* gas-phase reaction ScCl3(PMe3) → ScCl3 + PMe3: a collision-limit estimate on CCSD(T)//PBE0-D3(BJ) (remark: not checked against measurements) log10 of an upper bound on the high-pressure rate constant in s⁻¹ at 200 °C 0.9, log10 of an upper bound on the high-pressure rate constant in s⁻¹ at 300 °C 4.0, log10 of an upper bound on the high-pressure rate constant in s⁻¹ at 400 °C 6.1
* amorphous HfO2, reaction Hf-O + CH3OH → Hf-OCH3 + H-O of one molecule with one Hf-O bond, at one 2.2 Å bond picked as typical, with the attacked Hf bonded to 8 O, and the leaving O to 3 Hf at angles of 103° and 144° to the bond, before the molecule comes: r2SCAN+rVV10 (remark: a learned potential made the glass) attacked-Hf Bader charge 2.68 e, leaving O Bader charge -1.30 e